Calculated properties

AlBaNaF6 (space group F-43m)
functional: r2SCAN
heat of formation: -3.81 eV per atom

rutile OsO2
functional: rev-vdW-DF2
density ρ: 11.45 g/cm^3
energy above the lowest-energy combination of other phases: -23 meV per atom
D(E_F): 0.44 per eV per atom
experimental value: density = 11.4 g/cm³ (rutile)

La2AcTl (space group P4/mmm)
functional: linear response in PBEsol
dimensionless e-ph coupling constant: 1.63

Cu2BrCl (space group P-4m2)
functional: r2SCAN+D4
heat of formation: -0.43 eV per atom